Calculated properties

amorphous InGaZnO4 of low density (4.75 g/cm³), Ga atom (bonded to 4 O at 1.79 to 1.87 Å), defect-free, quenched sample 4 by r²SCAN with semicore states (remark: such values missed their lab check; a learned potential made the glass; the sign means little, as η is near 1) => quadrupole coupling C_Q of ⁷¹Ga -17.8 MHz